First-principles data

Fe3Ir (space group P4/mmm); r2SCAN meta-GGA; Re ε$_r$ at 633 nm wavelength 0.63; optical dielectric constant (imaginary part, 633 nm) 22
LaCuGa$_2$Si (space group No. 44); r2SCAN meta-GGA; Re ε$_r$ at 633 nm wavelength 2.4; optical dielectric constant (imaginary part, 633 nm) 24
BiSb3 (space group Pmm2); r2SCAN+rVV10; Re ε$_r$ at 633 nm wavelength -11; optical dielectric constant (imaginary part, 633 nm) 46
Y$_2$PtSi$_3$ (space group No. 191); r2SCAN meta-GGA; Re ε$_r$ at 633 nm wavelength 10; optical dielectric constant (imaginary part, 633 nm) 23
CrRu$_6$Al$_5$ (space group No. 65); r2SCAN meta-GGA; Re ε$_r$ at 633 nm wavelength -5.2; optical dielectric constant (imaginary part, 633 nm) 27
ZrCuGaGe (space group P4/nmm); r2SCAN meta-GGA; Re ε$_r$ at 633 nm wavelength 0.22; optical dielectric constant (imaginary part, 633 nm) 13
La$_4$PtPTe$_2$ (space group No. 10); r2SCAN+rVV10; Re ε$_r$ at 633 nm wavelength 6.2; optical dielectric constant (imaginary part, 633 nm) 4.1
VMoNi$_4$ (space group No. 12); r2SCAN meta-GGA; Re ε$_r$ at 633 nm wavelength 7.3; optical dielectric constant (imaginary part, 633 nm) 34